DFT results

MgLu₃Y₂ (P4/mmm) (lattice fixed to that of MgLa₃Y₂) was studied in DFT-r2SCAN (remark: doubtful: it relaxed to a cell whose proportions differ from the given one's by over 8%), where its density of states N(E) averaged over approximately EF ± 0.2 eV equals 1.554 states/eV per atom. CaAg2Se2 (I4/mmm) was studied in DFT-HSE06, where its calculated VBM–CBM gap equals 1.02 eV.